First-principles data

1. Ba2SrPbO [P4/mmm]: PBE+D3(BJ) (remark: doubtful: the cell and its end members may not have kept one structure) mixing enthalpy with respect to Pm-3m Ba3PbO and Pm-3m Sr3PbO 17.61 meV atom⁻¹